Calculated properties

1. Ag3 Al8 La3 in Immm, No. 71: r²SCAN reflectance (450 nm) 62 %, reflectance (550 nm) 61 %, reflectance (633 nm) 59 %, reflectance (650 nm) 59 %